Simulation summary

Within r2SCAN, GeNbSc (#189) is found to have an E_form of -0.6 eV atom⁻¹.
NaCuNiF6 (R-3) was studied in r²SCAN+rVV10, where its E_form equals -2.2 eV atom⁻¹.
Within r2SCAN, Li4SiS4 (lithium orthothiosilicate) (#62) is found to have an E_form of -1.3 eV atom⁻¹.
Within r2SCAN, Ag4Cu2Ga3Li3 (#139) is found to have an E_form of -0.2 eV atom⁻¹.
Cd2Eu (#74) was studied in r2SCAN, where its E_form equals -0.4 eV atom⁻¹.
AuNaSe2 (#14) was studied in PBE, where its E_form equals -0.5 eV atom⁻¹.
Ga2In3Na8Tl3 (#160) was studied in r2SCAN, where its E_form equals -0.2 eV atom⁻¹.
SrPtIn (Pnma) was studied in r2SCAN, where its E_form equals -0.9 eV atom⁻¹.
Within r2SCAN, CsORb (#74) is found to have an E_form of -1.1 eV atom⁻¹.
F4IRbSn2 (#38) was studied in HSE06, where its E_form equals -2.1 eV atom⁻¹.
InWO4 (P-1) was studied in r2SCAN, where its E_form equals -2.0 eV atom⁻¹.
CrVF6 (R-3) was studied in r2SCAN, where its E_form equals -3.2 eV atom⁻¹.